crystal, space group, system, method, result, measured
Na2O6OsSr, "Fm-3m, no. 225", -, r2SCAN, ΔH_f -1.66 eV/atom, -
LiBGeO4, I-4, on the lattice of LiBSiO4, HSE06, computed E_g 7.11 eV, -
Al4Co5Pb, "P4/mmm, no. 123", -, r2SCAN, average volume per atom 12.4 A^3/atom, -
AuPd7, "Fm-3m, no. 225", -, PET-MAD-S 1.6 (machine-learned potential), ΔH_f -0.01 eV/atom, -
rock-salt magnesia, -, +1.5% uniaxial strain along [111], rSCAN, computed minimum direct band gap 5.538 eV, "unstrained MgO (magnesia, Fm-3m): band gap 7.8 eV"
Co3Ga2Ge, "Cmmm, no. 65", +1.2% shear strain between [100] and [001], r2SCAN, mean nearest-neighbour distance 2.441 Å; minimum distance from Co to its nearest neighbors 2.417 Å; distance from cobalt to the furthest atom in its first coordination sphere 2.972 Å, -
ordered Nb2.5Ta0.5Ir, "P-4m2, no. 115", -, r2SCAN, ΔH_f -0.50 eV/atom, -
CrTa2, "P4/nmm, no. 129", -, r2SCAN, electronic DOS in a window of about ±0.2 eV centered on the Fermi energy 0.990 states/eV per atom, -
ClSbSe, "P3m1, no. 156", -, HSE06+D3(BJ), computed E_g 1.41 eV, -
Au3Bi2Ge, "I4/mmm, no. 139", -, HSE12s, computed E_g 0.00 eV, -
GaLuTi, "P4/nmm, no. 129", -, r2SCAN, electrical resistivity at 300 K 75.5 uOhm cm, -
chalcopyrite-type CuN2P, -, -, BLYP, average volume per atom 10.3 A^3/atom, -